First-principles data

Crystal & Symmetry & Method & Remark & Result \\
\hline
HfZr4Au & P4/mmm & PET-OMAD-S (machine-learned potential) & without LO-TO splitting & highest phonon wavenumber at q = 0 (without LO–TO splitting) 181 cm-1 \\
AgInSe$_2$O$_8$ & C2/m, No. 12 & PET-MAD-S 1.6 (machine-learned potential) & - & average volume per atom 14.6 Å3/atom \\